First-principles data

- amorphous SiO2 with 4.1 OH per nm², band of the C-C stretch of CH bonded to two C (mixed with the skeletal bend at CH bonded to two C; bend of CH bonded to two C; the 4th highest in wavenumber of 4 such; one mode per cell) at the reacting site after the step O-H* + SiPh(OMe)3 → O-SiPh(OMe)2* + MeOH, 1.5 nm² cell: rev-vdW-DF2 (remark: one small patch, and a learned potential made the glass; the product may have lower forms) mean length of the stretching bonds 1.397 Å
- Si(001)-2×1 without spectator adsorbates, band of the Si-Cl stretch of Cl bonded to Si (mixed with the motion of the slab's own bonds; one mode per cell) at the reacting site before the step Cl* + H* → HCl(g) (at neighbouring atoms of two dimers in one row (Si-Cl and Sn-H)), cell area 2.4 nm²: r²SCAN+rVV10 mean length of the stretching bonds 2.072 Å, Cartesian force constant between the bond's two atoms (along the bond) 13.8 eV/Å²